First-principles data

formula	space group	system	method	result
In3Ga3Sb2As3P	Cm	-	HSE06	V/N 27.0 Å^3/atom
Li5CuO4	C2/m	-	r2SCAN	ΔH_f -1.72 eV/atom
ScAlN2	I41/amd	+1.5% biaxial strain in the (001) plane	PBE0	calculated bandgap energy 2.82 eV
Nb3Mo3SnGe	R3	-	HISS	calculated bandgap energy 0.00 eV
CoMn3B2	Fmm2	-	HSE06	calculated bandgap energy 0.00 eV
La2W4Pb2SiGeC2	I4mm	-	r2SCAN	D(E) averaged from about 0.4 eV below to about 0.4 eV above E_F 0.454 states/eV per atom; highest zone-center phonon frequency of the computed cell 695.3 cm⁻¹; energy relative to the composition-weighted average of La2W4SiGe3C2 and La2W4Pb3SiC2 in their I4mm forms -35.54 meV/atom
RbCa2O6At	R-3	-	HISS+SOC	electron effective mass m* 0.72 m_0
Fe2TaGe	Fm-3m	-	PBEsol	minimum optical phonon frequency ω_min at the Γ point (imaginary modes negative) 183.0 cm⁻¹
double perovskite Ba2ScSbO6	-	+2.25% biaxial strain in the (001) plane	PBEsol	energy difference ΔE with respect to the unstrained lattice 12.54 meV/atom; mean in-plane stress (negative in compression) 6.207 GPa
Pt3Cu2	R-3m	at 8 GPa	PET-OMat-S (machine-learned potential)	V/N 13.7 Å^3/atom
Cs2Rb3H5	C2/m	-	r2SCAN	ΔH_f -0.24 eV/atom
TaTiCo4Al4	Cmmm	-	LDA	total magnetic moment per atom 0.51 μ_B/atom